{"compound": "perovskite SrTiO₃ with 1 Ti substituting for Sr and 1 Sr vacancy per 8 formula units", "system": "stress-free P1 structure, lowest-energy arrangement identified", "method": "HSE06 on r2SCAN+rVV10 geometries", "remark": "not checked against measurements; functionals give different space groups", "theoretical band gap E_g [eV]": 3.54}
{"compound": "monoclinic HfO₂ (space group P21/c) with zirconium at a cation fraction of 75% filling one adjacent cation plane after another, the planes being normal to the polar phase's a axis", "system": "fully relaxed Zr₂₄Hf₈O₆₄ supercell", "method": "r2SCAN+rVV10", "theoretical band gap E_g (counting any defect levels) [eV]": 4.17}
{"compound": "wurtzite ZnO with 8.33% Ca on the cation sublattice", "system": "(0001) film, +2% biaxial strain, one Zn₄₄Ca₄O₄₈ SQS", "method": "DFT (PBEsol)", "remark": "the same calculation in HSE06 missed its lab check", "theoretical band gap E_g (counting any defect levels) [eV]": 1.00}
{"compound": "wurtzite Al0.75Sc0.25N with Zn on 4.17% of the cation sites and Si on 4.17% of the cation sites", "system": "stress-free, one quasi-random Al32Sc12Si2Zn2N48 cell", "method": "r2SCAN meta-GGA", "remark": "the same calculation in HSE06 missed its lab check", "theoretical band gap E_g (counting any defect levels) [eV]": 3.34}